DFT results

We ran rev-vdW-DF2//r2SCAN+rVV10 on HfCl4 adsorbed on a full inhibitor layer of butanethiol (bound by BuSH → C4H9S* + ½ H2; 5.3 per nm²) on 0.50 ML O/W(110) in the (2×1) phase (3-fold hollow sites) (simulation cell cross-section 1.70 nm²) (remark: not checked against measurements) and found that its molecular adsorption energy (negative if bound) is -0.33 eV.
We ran optB88-vdW//r2SCAN+rVV10 on tricarbonyl(trimethylenemethane)ruthenium adsorbed on a full inhibitor layer of (dimethylamino)trimethylsilane (bound by SiMe3(NMe2) → SiC3H9* + C2H6N*; 0.7 per nm²) on dried amorphous SiO2, with strained, exposed Si and 1.4 free OH per nm² (1.45 nm² cell) (remark: not checked against measurements; one patch of a glass that a learned potential made; the slab has a lower form) and found that its molecular adsorption energy (negative if bound) is -0.94 eV.
We ran ωB97M-V//r2SCAN+rVV10 on HfCl4 adsorbed on a full inhibitor layer of p-toluidine (bound by toluidine + OH* → C7H8N* + H2O; 4.2 per nm²), less one molecule per cell, on amorphous HfO₂ with 6.7 OH per 100 Å² of surface (simulation cell cross-section 1.19 nm²) (remark: not checked against measurements; includes a rearrangement of the surface; it binds more strongly between the inhibitors; one patch of a glass that a learned potential made) and found that its molecular adsorption energy (negative if bound) is -1.22 eV.
When MoOCl4 adsorbed on TiN(111), with a full layer of F in the places of the next N (0.93 nm² cell) is calculated with optB88-vdW//r2SCAN+rVV10 (remark: not checked against measurements; includes a rearrangement of the surface), the molecular adsorption energy (negative if bound) is -0.90 eV.
When HfCl4 adsorbed on a full inhibitor layer of butylsilane (bound by SiH3(nBu) → SiC4H10* + H2; 6.3 per nm²) on Ru (0001), bare (simulation cell cross-section 1.57 nm²) is calculated with r2SCAN+rVV10 (remark: not checked against measurements; the reference layer relaxed to a lower form), the molecular adsorption energy (negative if bound) is -0.36 eV.
We ran rev-vdW-DF2//r2SCAN+rVV10 on tricarbonyl(trimethylenemethane)ruthenium adsorbed on a full inhibitor layer of 1,3-diisopropylimidazol-2-ylidene (bound by IiPr → IiPr*; 1.3 per nm²), less one molecule per cell, on Cu (111), bare (simulation cell cross-section 1.48 nm²) (remark: not checked against measurements) and found that its molecular adsorption energy (negative if bound) is -0.50 eV.